compound & space group & case & functional & remark & result \\
\hline
Zr6VSb2 & P31m & Pb substituting for Sb, 1 in 6 & HSE06 & - & density of states within about 0.4 eV of the Fermi energy 0.625 states/eV per atom \\
TiSi2C3 & P3m1 & (11-20) surface, 6.3 Å film & vdW-DF3-opt1 & doubtful: it includes the strain energy of another functional's geometry & surface energy σ 2.48 J m-2 \\
Ba₅Ga & P4/mmm & (110) surface plane, 11.7-Å-thick slab & HSE06 & - & density of states within about 0.2 eV of the Fermi energy 1.238 states/eV per atom \\
LaTeO₄F & C2/m & neutral tellurium monovacancy (V(Te)), relative to the pure elements, supercell of 28 atoms & MACE-MPA-0 (machine-learned potential) & - & defect formation enthalpy ΔH_f 5.67 eV \\
Y₄Zn₃Al & R3̄m & - & r²SCAN & - & density of states within about 0.4 eV of the Fermi energy 0.689 states/eV per atom \\
Hf₂ZrSnS₈ & C2/m & nanosheet, 1L & HSE06+BSE & - & lowest direct exciton binding energy 0.720 eV; lowest optically allowed excitonic transition energy 1.521 eV \\
K₅PdO₂I & P4/mmm & - & r²SCAN & - & cell parameter a 5.301 angstrom; lattice parameter c 9.235 angstrom \\
MgCd₃S₂Te₂ & Cm & (010) surface plane, 8.7-Å-thick slab & HSE06 & - & calculated band gap 2.65 eV \\